| formula | space group | case | theory | remark | result |
|---|---|---|---|---|---|
| the gas-phase dissociation SnCl(NMe2)2 → SnCl(NMe2) + NMe2 | - | - | r2SCAN-D4//ωB97X-D3(BJ) | not checked against measurements | dissociation energy at 0 K 0.74 eV |
| hydroxylated monoclinic ZrO2(-111), with 4.5 bridging OH per nm² | - | reaction [C4H9S]* + Hf(NMe2)4 → NMe2* + [C4H9S]Hf(NMe2)3 (Hf(NMe2)4 = tetrakis(dimethylamido)hafnium) at a full inhibitor layer of butanethiol (bound by BuSH + OH* → C4H9S* + H2O; 3.0 per nm²), 1.33 nm² cell | r2SCAN+rVV10 | not checked against measurements; in the adsorbed product the ligand only bridges to the surface | reaction energy with the products still adsorbed, referenced to the separated reactants -0.73 eV |
| non-crystalline In–Ga–Zn oxide with [In]:[Ga]:[Zn] = 5:1:6 | - | Zn atom (bonded to 4 O at 1.91 to 2.02 Å), defect-free quenched configuration #2 | r2SCAN with semicore states | such values missed their lab check; a learned potential made the glass | ⁶⁷Zn quadrupole coupling constant (C_Q) 24.8 MHz |
| gas-phase dissociative ionization e⁻ + Nb(NtBu)H2 → Nb(NtBu)H⁺ + H + 2 e⁻ | - | - | ωB97M-V//ωB97X-D3(BJ) | not checked against measurements | thermodynamic threshold energy at 0 K 9.52 eV |
| amorphous In-Zn-O with In:Zn = 5:1 | - | Zn atom (neighbours O at 1.84, 1.88 and 1.97 Å; nearest metal In at 3.20 Å; 3.71 Å from the defect) at interstitial H (charge +1; as a hydroxyl; nearest metals In at 2.4 Å, In at 2.5 Å, In at 2.6 Å, In at 2.8 Å and In at 3.3 Å) | LAK on r2SCAN geometries | such values missed their lab check; a learned potential made the glass | ⁶⁷Zn quadrupole coupling constant (C_Q) 56.2 MHz; asymmetry parameter η of the electric field gradient tensor 0.38 |
| gaseous GaMe2(NC4H8) | - | name: dimethyl(pyrrolidino)gallium | r2SCAN-D4//ωB97X-D3(BJ) | not checked against measurements | adiabatic ionisation potential (AIP) 6.95 eV |
| H-passivated Ge(100)-(2×1), each dimer atom bonded to one H | - | reaction Ge-H* + SiMe3(NMe2) → Ge-NMe2* + SiHMe3 (ligand's swap with surface hydrogen), surface cell area 1.28 nm² | r2SCAN+rVV10 | not checked against measurements | E_ads of the unreacted molecule (negative = bound) -0.45 eV; energy change on going from the separated reactants to the separated products 0.35 eV; energy change from separated reactants to products still adsorbed on the surface 0.07 eV; energy needed to release the adsorbed product into the gas phase 0.29 eV |
| SiO2(101) surface (α-cristobalite) bearing 4.9 OH/nm² as single silanols | - | reaction O-SiH2(NEt2)* + NH3 → O-SiH2(NH2)* + HNEt2 (co-reactant's ligand exchange; following O-H* + SiH2(NEt2)2 → O-SiH2(NEt2)* + HNEt2; the grafted Si is bonded to one O of the surface), surface cell area 1.63 nm² | RPBE//r2SCAN+rVV10 | not checked against measurements | E_ads of the unreacted molecule (negative = bound) -0.11 eV; energy change on going from the separated reactants to the separated products -0.36 eV; ΔE_rxn from the separated reactants to the separated products, at the most favourable site found -0.45 eV; energy change from separated reactants to products still adsorbed on the surface -0.26 eV; energy needed to release the adsorbed product into the gas phase -0.10 eV |
| surface reaction MoCl5(ads) + SiCl3(ads) → MoCl4(ads) + SiCl4(ads) on Si-terminated tetragonal MoSi2(112) | - | - | optB88-vdW//rev-vdW-DF2 | this method puts whole depositions too far uphill | reaction energy with each species adsorbed separately 0.88 eV |
| the gas-phase dissociative electron attachment e⁻ + SiMeBr → SiMe⁻ + Br | - | - | PBE0-D3(BJ)//ωB97X-D3(BJ) | not checked against measurements | thermodynamic threshold energy at 0 K 2.94 eV |
| amorphous Ga-Zn-O with Ga:Zn = 1:5 | - | O atom (bonded to 1 Ga and 2 Zn; to 4 Zn without the defect; 2.62 Å from the defect) at an O vacancy holding one H (charge +1; as H on metal; the missing O was bonded to 2 Ga and 1 Zn; nearest metals Ga at 1.7 Å, Zn at 1.8 Å, Ga at 3.0 Å, Zn at 3.5 Å and Zn at 3.5 Å) | r²SCAN | such values missed their lab check; a learned potential made the glass; includes a lasting rearrangement of the glass | ¹⁷O QCC (C_Q) 4.52 MHz; asymmetry parameter η of the electric field gradient tensor 0.74 |
| gas-phase dissociation Zn(NHtBu)2⁻ → Zn(NHtBu) + NHtBu⁻ | - | - | ωB97M-V//ωB97X-D3(BJ) | not checked against measurements; the ion is at best metastable | dissociation energy at 0 K 2.52 eV |
| monoclinic HfO2 | P21/c | F on O's site next to a vacancy of O, on the O site with 4 Hf neighbours at a mean 2.20 Å and the O site with 3 Hf neighbours at a mean 2.08 Å, net spin 0 μB at charge +1 and 1 μB at charge 0 | HSE | such barriers missed their lab check, and real ones can be far lower | classical barrier to electron trapping by the defect in charge state +1, from configuration-coordinate curves 0.00 eV; non-radiative electron-capture barrier by Marcus theory, starting from charge state +1 0.00 eV |
| amorphous Al2O3 on amorphous SiO2 | - | O atom (bonded to 2 Si at 1.77 to 1.79 Å and 1 Al at 1.91 Å; 4.6 Å from the defect's centre; 0.4 Å into the amorphous Al2O3 from the interface) at an O vacancy (charge +2; 0.6 Å into the amorphous Al2O3 from the interface) in a stack | PBEsol ΔSCF on HSE06 geometries | atoms' shifts narrowly missed their lab check; one small model of the interface | EB(O 1s, with defect) − EB(O 1s, same atom without defect) 2.90 eV; O 1s core-level shift in the initial-state approximation, with respect to the same atom in the absence of the defect 3.07 eV; contribution of final-state screening to the oxygen 1s XPS shift compared with the same atom without the defect -0.17 eV |
| MgO | Fm-3m | interstitial N, charge -1, no free-carrier scattering, 1e20 defects/cm³, 300 K, relaxation-time approximation | PBEsol (partly with r2SCAN force constants) + T-matrix and Boltzmann transport | the same calculation in r2SCAN missed its lab check on dopants that give free carriers; the defect's scattering is probably a little low; rough, as an atom is too loosely held to be harmonic | phonon frequency at 50% thermal conductivity accumulation 7.1 THz; mean free path below which phonons carry 50% of the heat 19 nm |
| H-covered Si(001)-2×1, with its top two layers of Ge | - | reaction H* + H* → H2(g) (recombinative desorption) at neighbouring atoms of two dimers in one row (Ge-H and Ge-H), 2.36 nm² cell | HSE06-D3(BJ)//r2SCAN+rVV10 with a ωB97M-V cluster correction | r2SCAN+rVV10 missed its lab check on barriers | max(Ej − Ei) over all states i and later states j of the reaction path, including the desorbed state 1.86 eV |
| amorphous In-Zn-O with In:Zn = 1:5 | - | O atom (neighbours Zn at 1.94 Å (which has 4 O), Zn at 1.95 Å (4 O), Zn at 1.97 Å (3 O), Zn at 2.01 Å (3 O); 2.65 Å from the defect) at an O vacancy (charge 0; the missing O was bonded to 4 Zn; nearest metals Zn at 1.5 Å, Zn at 1.8 Å, Zn at 2.0 Å, Zn at 2.4 Å and Zn at 3.2 Å) | HSE06 on r2SCAN geometries | such values missed their lab check; a learned potential made the glass | ¹⁷O QCC (C_Q) 2.21 MHz; asymmetry parameter η of the electric field gradient tensor 0.76 |
| hydroxylated α-Al2O3(0001), with 15.3 bridging OH per nm² | - | Si atom (bonded to 2 H and 2 I, and to O of the surface) of intact adsorbed SiH2I2, coverage 0.73 per nm² | HSE06 ΔSCF on r2SCAN+rVV10 geometries | not checked against measurements | EB(Si 2p3/2) − EB(Si 2p3/2, Si bonded to 2 H and 2 I in SiH2I2 gas) -2.08 eV |
| 4H-silicon carbide | - | point defect W_i, 4H polytype, charge +3, spin 1/2, about Cs symmetry, nucleus: Si with 3 C at 1.75 to 1.91 Å and 1 W at 2.25 Å, 2.25 Å from the atom with the most spin | PBEsol on HSE06 geometries | the isotropic part lacks core polarization | ²⁹Si isotropic hf coupling (Axx + Ayy + Azz)/3 4.75 MHz; ²⁹Si anisotropic HFCC A_aniso (A∥ = A_iso + 2A_aniso) 0.80 MHz |
| GaP (gallium(III) phosphide) | - | H hopping between interstitial positions, path: the lowest for long-range travel, charge +1 | HSE | not checked against measurements | diffusion energy barrier 0.83 eV; pressure derivative of the migration barrier, dE_m/dP -6.6 Å^3; biaxial strain sensitivity of the activation energy for migration, (001) plane, tension positive, signed minimum over orientations 24 meV/%; dE_m/dε for in-plane biaxial strain, (001) plane (ε > 0 in tension, max. over orientations) 76 meV/%; minimum strain derivative of the migration barrier over orientations, uniaxial stress along [110] (tensile strain positive) 8 meV/%; maximum strain derivative of the migration barrier over orientations, uniaxial stress along [110] (tensile strain positive) 66 meV/% |
| CH3N(CH)CCH2 adsorbed on Al/Co-terminated CoAl(110) | - | - | r2SCAN+rVV10//rev-vdW-DF2 | the same calculation in rev-vdW-DF2 missed its lab check; the slab's lower magnetic state isn't used | formation energy relative to CH4(g), NH3(g) and H2(g) 4.59 eV |
| gas-phase reaction Fe(acac)3 + HF → FeF(acac)2 + Hacac | - | acac: acetylacetonato | ωB97M(2)//PBE0-D3(BJ) | not checked against measurements; a ground state's spin is unsure | heat of reaction at 298 K (ΔH, negative if exothermic) 14.5 kJ mol⁻¹ |
| the gas-phase dissociative ionization e⁻ + HfCl(NH2)2 → Hf(NH2)2 + Cl⁺ + 2 e⁻ | - | - | CCSD(T)//ωB97X-D3(BJ) | not checked against measurements; the spin-orbit correction may lower a closed shell slightly too much | thermodynamic threshold energy at 0 K 17.96 eV |
| RuSi (ruthenium monosilicide) | Pm-3m, cubic | bound O–vacancy pair, with the vacancy on the Ru site,, O coordinated by 2 Si and 1 Ru | r²SCAN | - | net Bader charge of oxygen -1.57 e; oxygen atomic volume V from Bader partitioning 10.0 Å^3 |
| the gas-phase dissociative ionization e⁻ + B(vinyl) → B⁺ + C2H3 + 2 e⁻ | - | - | CCSD(T)//ωB97X-D3(BJ) | not checked against measurements | thermodynamic threshold energy at 0 K 12.45 eV |
| the reaction Al(CH3)* → Al* + CH3* on Al/Ni-terminated NiAl(110) precovered with 12.8 Al per nm² | - | 0.94 nm² cell | harmonic transition-state theory on rev-vdW-DF2 | this method missed its lab check on clean surfaces' barriers; the surface itself rearranges | lg(k_rev/s⁻¹) at 300 °C, site-normalised, unit coverages 9.5 |
| O-vacancy defect in a-InGaZnO4 cooled at 3 K ps⁻¹ | - | site-averaged (3 sites), O site coordinated by 2 In + 1 Ga | HSE | a learned potential made the glass; probably too shallow; leaves out levels buried in the valence band; some of its traps are shallow in r2SCAN, and may ionise in a larger cell | occupied Kohn–Sham defect level relative to the CBM, q = 0 -1.43 eV |
| clean W(110) | - | reaction [CH2O]* + HfI4 → I* + [CH2O]HfI3* at a full inhibitor layer of trimethoxy(propyl)silane (bound by Si(nPr)(OMe)3 → SiC5H13O2* + CH2O* + ½ H2; 2.0 per nm²), 1.48 nm² surface unit cell | r2SCAN+rVV10 | not checked against measurements | reaction energy with the products still adsorbed, referenced to the separated reactants -1.20 eV |
| the CsCl-type RuAl(110) / 4 atomic planes of bcc W(110) / CsCl-type RuAl(110) junction | - | listed from the bottom up, matched at 2:4:2 surface cells, strained by up to 3.9%, close-packed rows parallel | PBEsol + Landauer transport | the same calculation in r2SCAN missed its lab check on sharp joins of pure metals; an idealized interface | Sharvin-corrected specific resistance 5.57 fΩ m²; ⟨R⟩, average electron reflection probability 88.1 %; area-normalised Landauer conductance, G/A 0.1581 ×10¹⁵ S/m² |
| addition reaction VOCl3 + H2 → VH(OH)Cl3 in the gas phase | - | - | ωB97X-D3(BJ) | - | Hirshfeld charge on V in the product 0.39 e |
| single H2O inserted into amorphous In-Ga-Zn oxide (2:1:1 cation ratio) as an intact molecule or an OH pair | - | at a site beside a void where it rests at charge 0 as a whole molecule, with O bonded to Zn at 2.11 Å | HSE06 (relaxed in HSE06) | a learned potential made the glass; not checked against measurements, and a related check on crystals missed; one site in one model | reaction energy for dissociation of the molecule into two hydroxyls 0.02 eV |
| gas-phase reaction Mg(nPr)2 → MgH(nPr) + propene | - | - | transition-state theory on r2SCAN-D4//PBE0-D3(BJ) | not checked against measurements | decadic logarithm of k∞ in s⁻¹ at a temperature of 200 °C 0.9; decadic logarithm of k∞ in s⁻¹ at a temperature of 300 °C 3.1; decadic logarithm of k∞ in s⁻¹ at a temperature of 400 °C 4.7 |